DFT results

compound & symmetry & case & functional & remark & result \\
\hline
tetragonal TiCoAl intermetallic & No. 107 & - & DFT (PBEsol) & - & room-temperature resistivity 38.9 uOhm cm \\
monoclinic zirconium tin platinum telluride ZrSnPtTe₆ & No. 8 & - & r2SCAN meta-GGA & - & D(E) averaged from about 0.2 eV below to about 0.2 eV above E_F 0.127 states/eV per atom \\
orthorhombic zirconium niobium nitride ZrNbN₂ & No. 51 & - & r2SCAN meta-GGA & - & atomic volume 11.3 Å³ per atom \\
rhombohedral Al₄Sb₃As & No. 166 & 6 GPa & PET-MAD-S 1.6 (machine-learned potential) & - & atomic volume 20.6 Å³ per atom \\
1T-HfS2 & P-3m1 & +1.2% uniaxial strain along [1-100] & rev-vdW-DF2 & - & frequency of the lowest Γ-point optical mode (negative values denote imaginary frequencies) 145.2 cm^-1; Tr(κ_L)/3 at 300 K 11.79 W/(m·K); κ_L perpendicular to c at 300 K 16.05 W/(m·K); κ_L,c(300 K) 3.272 W/(m·K); average lattice thermal conductivity of the isotopically pure crystal at 300 K 11.87 W/(m·K) \\
tetragonal Sn₄SSe₂Te & No. 123 & same cell size and shape as Pb₄SSe₂Te & r2SCAN meta-GGA & - & mean nearest-neighbour (NN) spacing 3.007 Å; average of the 6 shortest interatomic distances from the Sn site 3.116 Å \\
monoclinic Al₂In₂As₃Sb & No. 8 & - & DFT (PBEsol) & without LO-TO splitting & highest Γ-point phonon frequency 345 cm^-1 \\
HfTiPdCu & P4mm & - & DFT-LDA & - & atomic volume 15.3 Å³ per atom \\
trigonal barium scandium copper germanide BaScCu₂Ge₂ & No. 164 & same cell size and shape as BaYCu₂Ge₂ & DFT-LDA & - & D(E) averaged from about 0.2 eV below to about 0.2 eV above E_F 0.431 states/eV per atom \\
rhombohedral Al₂Ga₂BAs₅ & No. 160 & - & DFT (PBEsol) & - & formation energy per atom -0.18 eV per atom \\
monoclinic In₃Na₃Se₂S₄ & No. 12 & - & DFT (PBEsol) & - & bulk modulus K 47 GPa \\
ε-InSe & P-6m2 & -2% uniaxial strain along [0001] & rev-vdW-DF2 & - & frequency of the lowest Γ-point optical mode (negative values denote imaginary frequencies) 21.10 cm^-1 \\
CdTiSO6 & P312 & - & HSE06 hybrid DFT & without LO-TO splitting & highest Γ-point phonon frequency 791 cm^-1 \\
orthorhombic Hg₂BeTeSe₂ & No. 36 & - & DFT-LDA & doubtful: the gap is so narrow that the bands may be inverted & electron effective mass m* 0.03 m₀ \\
cubic lanthanum indium fluoride LaInF₆ & No. 225 & - & HSE06 hybrid DFT & - & atomic volume 21.4 Å³ per atom \\
tetragonal WNi₃In₂ intermetallic & No. 123 & same cell size and shape as WNi₃Mg₂ & HSE06 hybrid DFT & - & calculated band gap 0.00 eV \\